Calculated properties

crystal; space group; case; functional; work function [eV]
(023)-oriented AlTi4N2 surface; Cmcm; -; r2SCAN; 3.6
(301)-oriented YCa8 surface; I4/mmm; -; r2SCAN; 3.1
(110)-oriented Ag2SrGe2 surface; I4/mmm; -; r2SCAN; 3.8
(10-11)-oriented GaFeMn surface; P6_3/mmc; -; r2SCAN; 4.2
(012)-oriented Al11Mn4 surface; P-1; -; r2SCAN; 4.2
(111)-oriented Pd4SrSi surface; Pnma; -; r2SCAN; 3.6
(210)-oriented Ni4NbAs2 surface; P4_2/mnm; no spin; r2SCAN; 4.2
(11-20)-oriented Ti3Se4 surface; P6_3/m; -; r2SCAN; 4.6
(100)-oriented Ru5Zr2Si3 surface; Cmc2_1; -; r2SCAN; 4.4
(041)-oriented Rh5Fe2Ge surface; Pbam; -; r2SCAN; 4.8
(103)-oriented Sn2AgTe3 surface; Immm; -; r2SCAN; 4.7
(301)-oriented CoMn2B2 surface; P4/mbm; -; r2SCAN; 4.7
(10-1)-oriented Co2GeP surface; P2_1/c; no spin; r2SCAN; 5.0
(001)-oriented Ni3Y4C5 surface; C2/m; no spin; r2SCAN; 2.4
Fe3Co; P4/mmm; (103) surface; r2SCAN; 4.5
(001)-oriented Ti5O2 surface; C2/c; -; r2SCAN; 3.0
NbNiGe; Pnma; (112) surface, no spin; r2SCAN; 4.7
(201)-oriented TaSc3N4 surface; Cmmm; -; r2SCAN; 2.1
(001)-oriented TiSi2-type Al2Ru surface; -; -; r2SCAN; 4.5
(311)-oriented Sn4Fe3 surface; C2/m; -; r2SCAN; 4.3
CaNi3Zn2; P6/mmm; (30-31) surface, no spin; r2SCAN; 3.8
(010)-oriented GaCoMg surface; Cmcm; -; r2SCAN; 4.0
ZrGe; Pnma; (001) surface; r2SCAN; 3.8
(111)-oriented Th2YSi2 surface; P4/mbm; -; r2SCAN; 3.6